r²SCAN gives rock-salt CuH a density ρ of 7.51 g/cm³, a ΔE vs. competing phases of 254 meV per atom, an atomization energy per atom of 2.86 eV/atom and a D(E_F) of 0.01 per eV per atom. As measured, CuH (wurtzite (B4), P63mc) has a density of 6.38 g/cm³.